First-principles data

PET-OMAD-S (machine-learned potential) run on Sc4Zn3Al (R-3m) (remark: without LO-TO splitting) finished: top optical phonon = 299 cm⁻¹
r²SCAN+SOC run on S3 Se1 Sn4 Te4 (Cm), neutral tin monovacancy (site 3 of 3), 48-atom cell, μi = μi(pure element) (remark: doubtful: it includes the strain energy of another functional's geometry) finished: defect formation energy = 1.0 eV
PBEsol run on Ag1 Ca1 Te3 Y1 (Cmcm) finished: volume = 28 Å³ per atom
MS0 run on Hf4Nb2C3N3 (P2/m), neutral Hf-on-Nb antisite (next to 4 C and 2 N), 24-atom cell finished: density of states within about 0.4 eV of the Fermi level = 0.275 states/eV per atom
r2SCAN run on CrB-type ZrSi finished: density of states within about 0.4 eV of the Fermi level = 0.320 states/eV per atom
r2SCAN run on ZrRh6Ge4 (P-6m2) finished: density of states within about 0.4 eV of the Fermi level = 0.449 states/eV per atom
PBEsol run on Hf1 Nb1 O6 Pb2 (I4mm), neutral oxygen monovacancy (site 3 of 3), 30-atom cell, μi = μi(pure element) finished: defect formation energy = 4.8 eV
r2SCAN run on C1 N2 Nb2 Ta1 (P3m1) finished: lattice constant a = 3.004 Å, lattice constant c = 16.57 Å
r2SCAN run on Al3 Pt2 Ru2 Ti1 (P4mm), (110)-oriented surface, 6.5 Å slab finished: work function = 4.7 eV
HSE12s run on B1 Mg3 N3 (P4/mmm), (110)-oriented surface, 4.4 Å slab finished: electron affinity = 2.8 eV
r2SCAN run on Mg1 O4 V2 (I4₁/amd), iron substituting for vanadium, 1/8 substitution finished: net spin moment of the cell = 2.999 μB, largest spin moment on one atom = 3.929 μB
HSE06 run on Ta4AlGe (I422), (100) surface, 6.2 Å film finished: calculated band gap = 0.0 eV